Calculated properties

DFT-r2SCAN predicts that a substitutional nitrogen impurity at the oxygen site (N_O) (next to 2 Ti) in PbTi2Ba3O9 (P-3m1, no. 164) (1 out of 18) has a total spin magnetic moment of the cell of 1 μ_B and a largest local spin magnetic moment μ_spin of 0.580 μ_B.
DFT-r2SCAN predicts that Pd6Ca2As3 (10-10) (P-62m, no. 189) (6.3 Å slab) has an average nearest-neighbor distance of 2.539 Å, a film thickness (nucleus to nucleus) of 4.821 Å and a minimum distance between any two atoms of 2.437 Å.
DFT-PBEsol predicts that Pb2MgS2Se (10-10) (P-3m1, no. 164) (14.0 Å slab) has a surface energy per unit area of 0.5 J m⁻².
SevenNet-0 (machine-learned potential) gives the (001) surface of Hf6Fe5Ni (Immm) (19.8 Å film) a surface energy per unit area of 2.1 J m⁻².
DFT-PBEsol predicts that InKS (001) (Cmcm, no. 63) (12.0 Å slab) has an electron affinity of 2.8 eV.
vdW-DF-cx+U predicts that Fe2GdB2 (100) (I4/mmm, no. 139) (7.2 Å slab) has a work function Φ of 4.3 eV.
DFT-PBEsol gives a substitutional oxygen impurity at the nitrogen site (O_N) (site 2 of 2) in Ga7N2P3As2 (P1, no. 1) (1 out of 4) a ΔE_sub of -1.8 eV.
HSEsol predicts that a (001) slab of sodium metathioantimonite (thickness ~11 Å, Li replacing the outermost Na atoms) has an IP of 5.3 eV.
DFT-r2SCAN gives the neutral bismuth vacancy (V_Bi) in InBi2Se4Cl (C2/m, no. 12) (24-atom simulation cell, with respect to the elemental phases) a defect formation enthalpy ΔH_f of 3.7 eV.
SevenNet-l3i5 (machine-learned potential) gives a neutral interstitial oxygen atom (O_i) in Al6CuTi7 (P2/m, no. 10) (28-atom simulation cell, with respect to the elemental phases) a defect formation enthalpy ΔH_f of -4.7 eV.
DD-r2SCANH predicts that a substitutional sulfur impurity at the oxygen site (S_O) (site 3 of 4) in lithium yttrium double tungstate (P2/c, no. 13) (doped with 6.25% sulfur) has a computed largest spacing between adjacent energy levels near the Fermi level of 4.378 eV and a computed energy separation between the highest filled and lowest empty states of 4.378 eV.
HSEsol gives Hg2Cd2STe3 (11-20) (R3m, no. 160) (4.5 Å slab) a computed E_g of 2.3 eV.
WC predicts that Rb substituting for Cs in Cs2TaBr2I4 (C2/m) (1 in 8) (remark: doubtful: it includes the strain energy of another functional's geometry) has a ΔE_sub of 0.3 eV.
r2SCAN+D3(BJ)-ATM gives a neutral strontium antisite on the antimony site (Sr_Sb) in AgSrBaSb (F-43m, no. 216) (32-atom simulation cell, with respect to the elemental phases) a defect formation enthalpy ΔH_f of 4.1 eV.
DFT-r2SCAN gives a neutral Cu vacancy in Y5AgCu2 (I4/mcm) (32-atom cell) an average displacement of first-nearest-neighbor atoms away from the defect site of 0.013 Å and a maximum host-atom displacement of 0.223 Å.
DFT-PBEsol gives GaAlHg2Co2Rh2 (P-4m2, no. 115) a mass density of 11.93 g/cm³, an average nearest-neighbor distance of 2.646 Å, an avg. distance from Al to its 8 NNs of 2.650 Å and an avg. distance from Ga to its 8 NNs of 2.647 Å.